Crystal; System; Theory; Remark; Result
pristine TiN(100); "MoCl5 adsorbed on a full inhibitor layer of phenol (bound by phenol → C6H5O* + ½ H2; 5.6 per nm²), less one molecule per cell,, 1.78 nm² surface unit cell"; optB88-vdW//r2SCAN+rVV10; "not checked against measurements; its electronic state is in doubt; the adsorbed precursor has a lower state, perhaps behind a barrier; the adsorbed precursor is ionized, so this holds only at about one per cell"; energy change on adsorption of the intact molecule (negative if bound) -1.90 eV
(101) surface of α-cristobalite SiO2 with 4.9 Si–H bonds per nm²; reaction Si-H* + Hf(NEtMe)4 → Si-NEtMe* + HfH(NEtMe)3 (Hf(NEtMe)4 = tetrakis(ethylmethylamido)hafnium), 1.63 nm² slab cell, gas phase at 10 Pa; transition-state theory on r2SCAN+rVV10; "this method missed its lab check on sticking probabilities; an unconfirmed saddle; with estimated vibrations"; "Arrhenius activation energy E_a with the adsorbed state as initial state, T = 250 °C 0.48 eV; log10 of the pre-exponential factor for the reaction from the adsorbed state in s⁻¹ at 250 °C 8.7; log10 of the forward rate constant from the adsorbed state (s⁻¹) at 250 °C 4.1; log10 k_r (reverse reaction, k_r in s⁻¹) at 250 °C 11.2; log10 of the reactive sticking coefficient at 250 °C -9.2"
clean (111) surface of copper; "reaction AlH3(NMe3) → AlH3* + NMe3* (AlH3(NMe3) = trihydrido(trimethylamine)aluminium) at a full inhibitor layer of butanethiol (bound by BuSH → C4H9S* + ½ H2; 6.1 per nm²), 1.48 nm² surface unit cell"; r2SCAN+rVV10; "an unconfirmed saddle; includes a rearrangement of the surface; other bonds change too; the inhibitors move aside, over an unknown barrier"; "Bader net atomic charge of the reacting Al at the saddle point 2.30 e; Bader net atomic charge of the reacting N at the saddle point -1.14 e"
a-HfO2 with a surface OH coverage of 6.7 per nm²; reaction OH* + OctSH → C8H17S* + H2O (OctSH = 1-octanethiol), 2.39 nm² surface unit cell; r2SCAN+rVV10; one patch of a glass that a learned potential made; interatomic distance across the newly formed Hf–S bond in the relaxed product 2.54 angstrom
W(110)-(2×1)-O (0.5 ML, threefold hollow sites); "HfCl4 adsorbed on a full inhibitor layer of butanethiol (bound by BuSH → C4H9S* + ½ H2; 5.3 per nm²), less one molecule per cell,, 1.70 nm² surface unit cell"; transition-state theory on optB88-vdW//r2SCAN+rVV10; "not checked against measurements; the adsorbed precursor has a lower state, perhaps behind a barrier; the reference layer relaxed to a lower form; with estimated vibrations"; "E_a(molecular desorption, 250 °C) in the Arrhenius rate law 0.55 eV; log10 of the rate constant for non-dissociative desorption in s⁻¹ at 150 °C 9.9; log10 of the rate constant for non-dissociative desorption in s⁻¹ at 250 °C 11.2; log10 of the rate constant for non-dissociative desorption in s⁻¹ at 350 °C 12.0"
clean (0001) surface of ruthenium; "reaction [C4H9Si]H* + Ru(EtCp)2 → [C4H9Si]Ru(EtCp)* + EtCpH (Ru(EtCp)2 = bis(ethylcyclopentadienyl)ruthenium) at a full inhibitor layer of butylsilane (bound by SiH3(nBu) → SiC4H10* + H2; 6.3 per nm²), less one molecule per cell,, 1.57 nm² slab cell, gas phase at 10 Pa"; transition-state theory on optB88-vdW//r2SCAN+rVV10; "not checked against measurements; from a constrained structure, not a true saddle; the final products' energy is unknown; the reference layer relaxed to a lower form; with estimated vibrations"; "common logarithm of the net per-site reaction rate in s⁻¹ at 150 °C, competition from other reactions ignored -94.8; common logarithm of the net per-site reaction rate in s⁻¹ at 250 °C, competition from other reactions ignored -77.0; common logarithm of the net per-site reaction rate in s⁻¹ at 350 °C, competition from other reactions ignored -64.9"